First-principles data

TaS$_{2}$, two-dimensional (2D) nanosheet, bilayer, 0° twist, S atop S by DFT-r2SCAN -> workfunction 6.08 eV